DFT results

Formula & Space group & Case & Functional & Remark & Result \\
\hline
La$_{2}$Mo$_{2}$C$_{3}$ & C2/m & - & PET-MAD-S 1.6 (machine-learned potential) & without LO-TO splitting & highest zone-center phonon frequency 559 cm-1 \\
(0001)-oriented ZrCu$_{3}$ surface & P6$_{3}$/mmc & t$_{film}$ = 8.4 Å & optB88-vdW & - & work function 4.03 eV \\
Cr$_{2}$Pd$_{6}$Ni & Fmmm & - & PBEsol+DMFT & not the ground state & largest lasting moment of a d shell in the paramagnet 3.699 μB; largest instantaneous moment of a d shell 3.901 μB \\
Sr2SnO4 & Cmce & Ga substituting for Sn, 1 in 4 & DFT-PBEsol & - & net spin moment of the cell 1 μB; largest spin moment on one atom 0.176 μB \\
(110)-oriented Au$_{3}$Cu surface & Pmmm & t$_{film}$ = 8.1 Å & DFT-PBEsol & - & density of states within about 0.2 eV of the Fermi level 0.359 states/eV per atom \\
Zr$_{2}$NbSi$_{2}$ & P4/mbm & - & DFT (LDA) & - & density of states within about 0.4 eV of the Fermi level 0.474 states/eV per atom \\
VIr3 & Pm-3m & Co substituting for Ir, 1 in 24 & DFT-r2SCAN & - & substitution energy 0.75 eV \\
(001)-oriented Ti$_{2}$Ge surface & P4/nmm & t$_{film}$ = 14.2 Å & r²SCAN+SOC & - & work function 3.66 eV \\
Cu4Hg2SnGeS8 & Amm2 & - & DFT-PBEsol & - & energy of mixing from Cu2HgSnS4 and Cu2HgGeS4 in the I-42m structure 4.489 meV/atom \\
Ti$_{2}$MoAl$_{3}$ & Cmmm & - & DFT-r2SCAN & - & formation energy -0.39 eV/atom \\
Ta$_{3}$Ru$_{2}$Al & P4/mmm & - & DFT-PBEsol & without LO-TO splitting & highest zone-center phonon frequency 290 cm-1 \\
(10-10)-oriented Sc$_{3}$Pt$_{2}$Ag$_{3}$ surface & P-62m & t$_{film}$ = 18.8 Å & DFT-PBEsol & - & work function 3.74 eV \\
AgInBi & Immm & - & DFT-PBEsol & without LO-TO splitting & highest zone-center phonon frequency 171 cm-1 \\
Ba2SrReO6 & C2/m & (010) surface, 8.9 Å film & DFT-HSE06 & - & work function 2.53 eV \\
HgZnSTe & P3m1 & V$_{Zn}$[0] center (site 1 of 3), calculated in a cell of 36 atoms & DFT-r2SCAN & - & mean outward shift of the defect site's first shell of neighbours 0.180 Å; largest shift of a host atom 0.353 Å \\
BaHAt & P4/nmm & - & DFT-PBEsol & - & hole mass (harmonic mean over directions) 0.536 m_e; shear modulus (Hill average) 16.06 GPa; Young's modulus (Hill average) 40.15 GPa; elastic constant C11 51.37 GPa; elastic constant C12 21.34 GPa \\